First-principles data

r2SCAN+rVV10 predicts that Hf(NEt2)4 adsorbed on α-cristobalite SiO2(101) with 2.4 OSiMe3 and 2.4 OH per nm² (molecularly adsorbed at 0.61 per nm²) (remark: one of several forms of this termination) has a d_min(Hf_ads···H_surf), nonbonded of 3.56 Å.